Task: estimate the HSE06 on r²SCAN geometries result for an O atom (bonded to 2 In, 1 Ga and 1 Zn; 1.92 Å from the defect) at interstitial H (charge +1; as a hydroxyl; nearest metals Zn at 2.3 Å, Zn at 2.4 Å, In at 2.6 Å, Zn at 2.7 Å and Ga at 2.9 Å) in low-density amorphous InGaZnO4 (4.75 g/cm³) (remark: such values missed their lab check; a learned potential made the glass).
Answer: quadrupole coupling C_Q of ¹⁷O 3.46 MHz